DFT results

Ge–N bond scission by HF(aq) in the Ge(OH)3-NH2 cluster model of an oxidized Ge nitride surface, 3 further explicit waters, etchant at 1 mol/L, associative path by LC-ωPBE-D3(BJ)/SMD//B3LYP-D4 (remark: this method missed its lab check; the change with temperature is unreliable; a structure keeps a stray imaginary mode) → log10(k_Eyring/s⁻¹) per bond at 80 °C with 1 mol/L etchant 7.4
the aqueous cleavage of the In-O bond of In(OH)F(H2O)-OIn(OH)2(H2O) (a cluster model of In2O3) by OH⁻, 3 further explicit waters, etchant at 1 mol/L, hydrolysis by r2SCAN-D4/SMD//B3LYP-D4 (remark: this method missed its lab check; the change with temperature is unreliable; the metal has fewer neighbors than in many solids, so may react far more easily than its film; the metal may hold too few waters; ωB97M-V's barriers on metals are below measured ones; forms with a further bridge, which can be much lower, were left out) → log10(k_Eyring/s⁻¹) per bond at 80 °C with 1 mol/L etchant 8.3
neutral Ge–O bond hydrolysis in Ge(OH)3–OGe(OH)3 (GeO2 cluster model) in water, 3 further explicit waters, in pure water, associative path by ωB97M-V/C-PCM//B3LYP-D4 (remark: this method missed its lab check; the change with temperature is unreliable) → lg(k/s⁻¹) per bond from Eyring theory in pure H2O at 80 °C 3.5, lg(k/s⁻¹) per bond from Eyring theory in pure H2O at 160 °C 3.2
Si(OH)3-OB(OH)2 + H3PO4 reaction in water (Si–O cleavage, borosilicate glass cluster model), 3 further explicit waters, etchant at 1 mol/L, associative path by ωB97M-V/C-PCM//B3LYP-D4 (remark: this method missed its lab check; the change with temperature is unreliable) → log10(k_Eyring/s⁻¹) per bond at 80 °C with 1 mol/L etchant 2.7, log10(k_Eyring/s⁻¹) per bond at 160 °C with 1 mol/L etchant 2.5